Simulation summary

V3W3Mo (P-1)
functional: MACE-MPA-0 (machine-learned potential)
shear modulus (Hill average): 94.30 GPa
Young's modulus (Hill average): 254.8 GPa
Poisson's ratio (Hill average): 0.351
longitudinal speed of sound in a polycrystal: 5.711 km/s
transverse speed of sound in a polycrystal: 2.735 km/s
elastic Debye temperature: 370.8 K

Tl2Se5 (C2/m, monoclinic)
functional: PET-OMat-S (machine-learned potential)
shear modulus (Hill average): 7.35 GPa
Young's modulus (Hill average): 19.52 GPa
Poisson's ratio (Hill average): 0.328
longitudinal speed of sound in a polycrystal: 2.106 km/s
transverse speed of sound in a polycrystal: 1.066 km/s
elastic Debye temperature: 115.2 K

InGaAlN3 (Cc, monoclinic)
functional: MACE-MPA-0 (machine-learned potential)
shear modulus (Hill average): 86.89 GPa
Young's modulus (Hill average): 219.9 GPa
Poisson's ratio (Hill average): 0.266
Vickers hardness (empirical estimate): 13.12 GPa

Y4RuCu3 (P4/mmm, tetragonal)
functional: PET-OMat-S (machine-learned potential)
shear modulus (Hill average): 35.17 GPa
Young's modulus (Hill average): 91.76 GPa
elastic constant C11: 130.5 GPa
elastic constant C12: 52.61 GPa
elastic constant C13: 55.69 GPa
elastic constant C33: 115.5 GPa

Mg2Pd2Ag9Au3 (Amm2)
functional: EAM (force field)
shear modulus (Hill average): 29.41 GPa
Young's modulus (Hill average): 80.42 GPa
highest zone-centre vibration of the computed cell: 297.7 cm⁻¹
energy of mixing from MgPdAu6 and MgPdAg6 in the I4/mmm structure: 3.552 meV/atom
Poisson's ratio (Hill average): 0.367
longitudinal speed of sound in a polycrystal: 3.558 km/s

Ga4Al2P3Sb3 (Cm, monoclinic)
functional: PET-MAD-S 1.6 (machine-learned potential)
shear modulus (Hill average): 37.38 GPa
Young's modulus (Hill average): 93.34 GPa
Poisson's ratio (Hill average): 0.248
Vickers hardness (empirical estimate): 5.644 GPa

Mn5Fe2Ni3 (P4/mmm, tetragonal)
functional: SevenNet-l3i5 (machine-learned potential)
shear modulus (Hill average): 65.82 GPa
Young's modulus (Hill average): 175.9 GPa
elastic constant C11: 217.1 GPa
elastic constant C12: 188.6 GPa
elastic constant C13: 134.2 GPa
elastic constant C33: 263.8 GPa

Be3ZnTe3S (R3m, rhombohedral)
functional: PBEsol
shear modulus (Hill average): 38.41 GPa
Young's modulus (Hill average): 95.95 GPa
energy of mixing from Be3ZnTe4 and Be3ZnS4 in the P-43m structure: 58.79 meV/atom
Poisson's ratio (Hill average): 0.249
longitudinal speed of sound in a polycrystal: 4.823 km/s
transverse speed of sound in a polycrystal: 2.788 km/s

In3Al2P2N2As (Pm, monoclinic)
functional: PET-OMAD-S (machine-learned potential)
shear modulus (Hill average): 36.61 GPa
Young's modulus (Hill average): 96.49 GPa
highest zone-centre vibration of the computed cell: 632.4 cm⁻¹
energy of mixing from In3Al2N4As and In3Al2P4As in the R3m structure: 90.78 meV/atom
Poisson's ratio (Hill average): 0.318
Vickers hardness (empirical estimate): 5.527 GPa

WFe5Al4 (P4/mmm, tetragonal)
functional: EAM (force field)
shear modulus (Hill average): 38.82 GPa
Young's modulus (Hill average): 100.4 GPa
elastic constant C11: 160.6 GPa
elastic constant C12: 87.83 GPa
elastic constant C13: 75.95 GPa
elastic constant C33: 67.25 GPa

MgNi2Ga (P4/mmm, tetragonal)
functional: MACE-MPA-0 (machine-learned potential)
shear modulus (Hill average): 40.06 GPa
Young's modulus (Hill average): 107.0 GPa
elastic constant C11: 126.8 GPa
elastic constant C12: 106.1 GPa
elastic constant C13: 94.67 GPa
elastic constant C33: 134.8 GPa

Sn2BiSbS5 (Cm, monoclinic)
functional: PET-OMAD-S+D3(BJ) (machine-learned potential)
shear modulus (Hill average): 19.70 GPa
Young's modulus (Hill average): 52.12 GPa
highest zone-centre vibration of the computed cell: 246.4 cm⁻¹
Poisson's ratio (Hill average): 0.323
longitudinal speed of sound in a polycrystal: 3.665 km/s
transverse speed of sound in a polycrystal: 1.875 km/s

Ba4Pd4LiAg3Zn4 (R3m)
functional: PET-OMat-S (machine-learned potential)
shear modulus (Hill average): 16.34 GPa
Young's modulus (Hill average): 43.22 GPa
elastic constant C11: 77.84 GPa
elastic constant C12: 39.72 GPa
elastic constant C13: 21.32 GPa
elastic constant C33: 56.02 GPa

GaBiO4 (Cmmm, orthorhombic)
functional: PBEsol
shear modulus (Hill average): 72.67 GPa
Young's modulus (Hill average): 190.5 GPa
Poisson's ratio (Hill average): 0.311
longitudinal speed of sound in a polycrystal: 5.759 km/s
transverse speed of sound in a polycrystal: 3.016 km/s
elastic Debye temperature: 440.3 K

YScFe2CGe2 (Cm, monoclinic)
functional: MACE-MPA-0 (machine-learned potential)
shear modulus (Hill average): 49.57 GPa
Young's modulus (Hill average): 129.2 GPa
Poisson's ratio (Hill average): 0.303
longitudinal speed of sound in a polycrystal: 5.308 km/s
transverse speed of sound in a polycrystal: 2.821 km/s
elastic Debye temperature: 377.7 K

Sc4AgIn2Ga (R-3m)
functional: PET-OMAD-S (machine-learned potential)
shear modulus (Hill average): 19.82 GPa
Young's modulus (Hill average): 54.71 GPa
elastic constant C11: 132.5 GPa
elastic constant C12: 57.21 GPa
elastic constant C13: 38.20 GPa
elastic constant C33: 152.3 GPa

Ag2SnSe3 (Cmc2_1, orthorhombic)
functional: PBEsol
shear modulus (Hill average): 12.61 GPa
Young's modulus (Hill average): 34.97 GPa
Poisson's ratio (Hill average): 0.387
longitudinal speed of sound in a polycrystal: 3.416 km/s
transverse speed of sound in a polycrystal: 1.466 km/s
elastic Debye temperature: 164.5 K

Sc4FeTe (C2/c, monoclinic)
functional: SevenNet-l3i5 (machine-learned potential)
shear modulus (Hill average): 20.98 GPa
Young's modulus (Hill average): 56.62 GPa
Poisson's ratio (Hill average): 0.349
longitudinal speed of sound in a polycrystal: 4.406 km/s
transverse speed of sound in a polycrystal: 2.120 km/s
elastic Debye temperature: 255.1 K

GaAl4P4As (Imm2)
functional: SevenNet-0 (machine-learned potential)
shear modulus (Hill average): 33.16 GPa
Young's modulus (Hill average): 87.76 GPa
Poisson's ratio (Hill average): 0.324
Vickers hardness (empirical estimate): 5.006 GPa
longitudinal speed of sound in a polycrystal: 6.582 km/s
transverse speed of sound in a polycrystal: 3.362 km/s

Ti3Si2Ge4 (C2)
functional: PET-MAD-S 1.6 (machine-learned potential)
shear modulus (Hill average): 81.93 GPa
Young's modulus (Hill average): 198.3 GPa
highest zone-centre vibration of the computed cell: 328.1 cm⁻¹
energy of mixing from TiSi2 and TiGe2 in the P6222 structure: 18.61 meV/atom
Poisson's ratio (Hill average): 0.210
longitudinal speed of sound in a polycrystal: 6.117 km/s

La2AuGe (P4/mmm)
functional: MACE-MPA-0 (machine-learned potential)
shear modulus (Hill average): 8.76 GPa
Young's modulus (Hill average): 25.11 GPa
elastic constant C11: 66.25 GPa
elastic constant C12: 62.34 GPa
elastic constant C13: 56.02 GPa
elastic constant C33: 75.46 GPa

LaGaSe2 (Pmc2_1, orthorhombic)
functional: PET-OMat-S (machine-learned potential)
shear modulus (Hill average): 32.42 GPa
Young's modulus (Hill average): 81.52 GPa
Poisson's ratio (Hill average): 0.257
longitudinal speed of sound in a polycrystal: 4.059 km/s
transverse speed of sound in a polycrystal: 2.320 km/s
elastic Debye temperature: 261.6 K

Au2AgSn4 (R-3m, rhombohedral)
functional: PET-OMat-S (machine-learned potential)
shear modulus (Hill average): 11.11 GPa
Young's modulus (Hill average): 31.46 GPa
elastic constant C11: 75.33 GPa
elastic constant C12: 60.76 GPa
elastic constant C13: 49.01 GPa
elastic constant C33: 93.48 GPa

Cr5Mn (C2/m)
functional: MEAM (force field)
shear modulus (Hill average): 88.24 GPa
Young's modulus (Hill average): 227.5 GPa
Poisson's ratio (Hill average): 0.289
longitudinal speed of sound in a polycrystal: 6.416 km/s
transverse speed of sound in a polycrystal: 3.495 km/s
elastic Debye temperature: 506.1 K

Na4Ag2ICl5 (C2/m, monoclinic)
functional: PBEsol
shear modulus (Hill average): 12.03 GPa
Young's modulus (Hill average): 32.09 GPa
highest zone-centre vibration of the computed cell: 206.5 cm⁻¹
energy of mixing from Na2AgCl3 and Na2AgI3 in the Immm structure: 15.52 meV/atom
Poisson's ratio (Hill average): 0.333
longitudinal speed of sound in a polycrystal: 3.597 km/s

Rh5SiGe2 (Pmc2_1, orthorhombic)
functional: MACE-MPA-0 (machine-learned potential)
shear modulus (Hill average): 73.32 GPa
Young's modulus (Hill average): 195.8 GPa
highest zone-centre vibration of the computed cell: 324.3 cm⁻¹
energy of mixing from Rh5Si3 and Rh5Ge3 in the Pbam structure: 10.23 meV/atom
Poisson's ratio (Hill average): 0.335
longitudinal speed of sound in a polycrystal: 5.405 km/s

Cs2GeBr5I (I4mm, tetragonal)
functional: r2SCAN
shear modulus (Hill average): 6.17 GPa
Young's modulus (Hill average): 15.64 GPa
elastic constant C11: 20.18 GPa
elastic constant C12: 5.03 GPa
elastic constant C13: 8.71 GPa
elastic constant C33: 15.32 GPa

TaNbMoP3 (Cm)
functional: PET-OMat-S (machine-learned potential)
shear modulus (Hill average): 122.4 GPa
Young's modulus (Hill average): 303.6 GPa
Poisson's ratio (Hill average): 0.240
longitudinal speed of sound in a polycrystal: 6.589 km/s
transverse speed of sound in a polycrystal: 3.855 km/s
elastic Debye temperature: 509.9 K

La4Zn4Si3Ge (Imm2, orthorhombic)
functional: PET-OMAD-S (machine-learned potential)
shear modulus (Hill average): 48.39 GPa
Young's modulus (Hill average): 119.8 GPa
highest zone-centre vibration of the computed cell: 335.2 cm⁻¹
energy of mixing from LaZnSi and LaZnGe in the P63/mmc structure: -1.200 meV/atom
Poisson's ratio (Hill average): 0.237
longitudinal speed of sound in a polycrystal: 4.767 km/s

Ni6CuAgSnPb11 (Pm, monoclinic)
functional: SevenNet-0 (machine-learned potential)
shear modulus (Hill average): 17.94 GPa
Young's modulus (Hill average): 49.43 GPa
highest zone-centre vibration of the computed cell: 170.6 cm⁻¹
energy of mixing from Ni6Cu2SnPb11 and Ni6Ag2SnPb11 in the Pm structure: 1.854 meV/atom
Poisson's ratio (Hill average): 0.378
longitudinal speed of sound in a polycrystal: 2.927 km/s

Li2NbVSe4 (P-6m2, hexagonal)
functional: SevenNet-0 (machine-learned potential)
shear modulus (Hill average): 24.86 GPa
Young's modulus (Hill average): 64.02 GPa
elastic constant C11: 94.93 GPa
elastic constant C12: 45.03 GPa
elastic constant C13: 21.94 GPa
elastic constant C33: 88.69 GPa

PdAu4Ag4 (I4/mmm, tetragonal)
functional: EAM (force field)
shear modulus (Hill average): 34.94 GPa
Young's modulus (Hill average): 96.73 GPa
elastic constant C11: 198.5 GPa
elastic constant C12: 92.74 GPa
elastic constant C13: 126.6 GPa
elastic constant C33: 164.5 GPa